With r2SCAN meta-GGA, we obtain for Ac2TlIn (Fm-3m, No. 225) an enthalpy of formation of -0.51 eV atom⁻¹.

With r2SCAN+rVV10, we obtain for Y2AsI2 (P-3m1, No. 164) an enthalpy of formation of -1.73 eV atom⁻¹.

With r2SCAN meta-GGA, we obtain for La2MnPd3Ge4 (P-4m2) an enthalpy of formation of -0.82 eV atom⁻¹.

Calculations on Ni5Ga4Al (P4/mmm) with r2SCAN meta-GGA yield an enthalpy of formation of -0.42 eV atom⁻¹.